{"formula": "ZrPd9Sb2", "sg": "P4/mmm", "case": "neutral Pd vacancy (site 3 of 4), 24-atom cell", "xc": "GGA-PBEsol", "density of states within about 0.4 eV of the Fermi energy [states/eV per atom]": 0.482}
{"formula": "CaMnFeSi2", "sg": "I-4m2", "case": "Ge replacing Si, 10% Ge substitution", "xc": "HSEsol", "remark": "doubtful: the cell isn't fully relaxed", "density of states within about 0.4 eV of the Fermi energy [states/eV per atom]": 0.355, "degree of spin polarisation around EF [%]": -11.30, "total spin moment per cell [μB]": 33.82, "largest single-site spin moment (m_max) [μB]": 3.942}
{"formula": "HfRh4Zn2Al", "sg": "P4/mmm", "case": "Cd replacing Al, 1-in-4 replacement", "xc": "GAM", "density of states within about 0.4 eV of the Fermi energy [states/eV per atom]": 0.275}
{"formula": "W2Mo4C5Si", "sg": "P3m1", "case": "neutral W-on-Mo antisite (site 4 of 4), 48-atom host supercell", "xc": "HSE12", "density of states within about 0.4 eV of the Fermi energy [states/eV per atom]": 0.215}
{"formula": "Hf3Zr5C4S2O2", "sg": "Pm", "xc": "GGA-PBEsol", "density of states within about 0.4 eV of the Fermi energy [states/eV per atom]": 0.287, "mixing enthalpy with respect to R-3m Zr4C2SO and R-3m Hf4C2SO [meV/atom]": -2.407}
{"formula": "BaTiH4", "sg": "R-3m", "case": "neutral Ba vacancy, 42-atom cell", "xc": "HISS", "remark": "doubtful: the cells may differ in a second way, such as a distortion that only some of them made, so their differences needn't come from the stated change", "density of states within about 0.4 eV of the Fermi energy [states/eV per atom]": 0.004}
{"formula": "Y2SbTe", "sg": "P4/mmm", "xc": "r²SCAN", "remark": "doubtful", "density of states within about 0.4 eV of the Fermi energy [states/eV per atom]": 0.357}
{"formula": "C14 Be2W", "xc": "LAK", "density of states within about 0.4 eV of the Fermi energy [states/eV per atom]": 0.204}
{"formula": "ZrPtGa", "sg": "P-62m", "xc": "optB88-vdW", "density of states within about 0.4 eV of the Fermi energy [states/eV per atom]": 0.376}
{"formula": "Ta2Si3Ge", "sg": "Amm2", "xc": "LDA", "density of states within about 0.4 eV of the Fermi energy [states/eV per atom]": 0.287}
{"formula": "TiPdZn2", "sg": "F-43m", "case": "Ag replacing Pd, 1-in-8 replacement", "xc": "HSEsol", "density of states within about 0.4 eV of the Fermi energy [states/eV per atom]": 0.304}
{"formula": "Y2Pt2Sn", "sg": "P4/mbm", "case": "Ni replacing Pt, 1-in-12 replacement", "xc": "HSE", "density of states within about 0.4 eV of the Fermi energy [states/eV per atom]": 0.378}
{"formula": "InAu2Sb", "sg": "P4/mmm", "xc": "r²SCAN", "density of states within about 0.4 eV of the Fermi energy [states/eV per atom]": 0.376}
{"formula": "NiPt3TiSi3", "sg": "Cmm2", "xc": "HSE03", "density of states within about 0.4 eV of the Fermi energy [states/eV per atom]": 0.394}
{"formula": "TiNb2WAl12", "sg": "Cmm2", "xc": "r2SCAN+rVV10", "density of states within about 0.4 eV of the Fermi energy [states/eV per atom]": 0.187}
{"formula": "RhPdNi2Ge2", "sg": "P4mm", "case": "neutral missing Rh atom, 24-atom host supercell", "xc": "HISS", "density of states within about 0.4 eV of the Fermi energy [states/eV per atom]": 0.218}
{"formula": "Ca2AgIn5", "sg": "I4/mmm", "case": "neutral In interstitial, 32-atom host supercell", "xc": "rev-vdW-DF2", "density of states within about 0.4 eV of the Fermi energy [states/eV per atom]": 0.436}
{"formula": "ScRu4Sn3", "sg": "I4/mmm", "case": "As replacing Sn (site 2 of 2), 1-in-12 replacement", "xc": "r²SCAN", "density of states within about 0.4 eV of the Fermi energy [states/eV per atom]": 0.235}
{"formula": "MnGa12", "sg": "Im-3", "xc": "GGA-PBEsol", "density of states within about 0.4 eV of the Fermi energy [states/eV per atom]": 0.363, "degree of spin polarisation around EF [%]": -1.29, "largest single-site spin moment (m_max) [μB]": 0.493}
{"formula": "SnSi3C2Ge2", "sg": "Fmm2", "xc": "r²SCAN", "remark": "doubtful", "density of states within about 0.4 eV of the Fermi energy [states/eV per atom]": 0.216}
{"formula": "ZrTaIr6", "sg": "P4/mmm", "case": "neutral missing Ta atom, 32-atom host supercell", "xc": "GGA-PBEsol", "density of states within about 0.4 eV of the Fermi energy [states/eV per atom]": 0.745}
{"formula": "Ag4SnBi", "sg": "F-43m", "case": "In substituting for Bi, 1 in 4", "xc": "r²SCAN", "density of states within about 0.4 eV of the Fermi energy [states/eV per atom]": 0.316}
{"formula": "Rb2TiF5", "sg": "P4/mmm", "case": "Br substituting for F (2-fold site), 1 in 20", "xc": "GGA-PBEsol", "density of states within about 0.4 eV of the Fermi energy [states/eV per atom]": 0.338, "degree of spin polarisation around EF [%]": 98.96, "total spin moment per cell [μB]": 4, "largest single-site spin moment (m_max) [μB]": 0.792}
{"formula": "Sc4RuRh2Sn", "sg": "R-3m", "case": "Bi substituting for Sn, 1 in 4", "xc": "HISS", "density of states within about 0.4 eV of the Fermi energy [states/eV per atom]": 0.323}
{"formula": "BaCa3Ir", "sg": "R-3m", "xc": "r2SCAN+SOC", "density of states within about 0.4 eV of the Fermi energy [states/eV per atom]": 0.722}
{"formula": "BiIn3Sb2Te9", "sg": "P1", "case": "neutral Bi-on-In antisite (site 3 of 3), 30-atom host supercell", "xc": "rVV10", "density of states within about 0.4 eV of the Fermi energy [states/eV per atom]": 0.307}
{"formula": "Ti3VSi2Ge2", "sg": "Pmmm", "xc": "HSE", "density of states within about 0.4 eV of the Fermi energy [states/eV per atom]": 0.402}
{"formula": "Fe5GaP", "sg": "P4/mmm", "case": "neutral Fe-on-P antisite, 28-atom cell", "xc": "PBEsol+SOC", "density of states within about 0.4 eV of the Fermi energy [states/eV per atom]": 0.834, "total spin moment per cell [μB]": 44.17, "largest single-site spin moment (m_max) [μB]": 2.363, "magnitude of the largest atomic orbital magnetic moment [μB]": 0.060}
{"formula": "C14 Laves phase TiCr2", "case": "Si replacing Cr (6-fold site), 1-in-24 replacement", "xc": "r²SCAN", "density of states within about 0.4 eV of the Fermi energy [states/eV per atom]": 0.735}
{"formula": "Ta3WRu2", "sg": "Imma", "xc": "HISS", "density of states within about 0.4 eV of the Fermi energy [states/eV per atom]": 0.360}
{"formula": "Sn2Si4C3Ge3", "sg": "Pm", "case": "neutral Si-on-Sn antisite (next to 1 C), 24-atom host supercell", "xc": "r2SCAN+rVV10", "density of states within about 0.4 eV of the Fermi energy [states/eV per atom]": 0.203}
{"formula": "PdPtGe", "sg": "I-4m2", "case": "Co replacing Pt, 25% Co substitution", "xc": "r2SCAN+rVV10", "density of states within about 0.4 eV of the Fermi energy [states/eV per atom]": 0.361}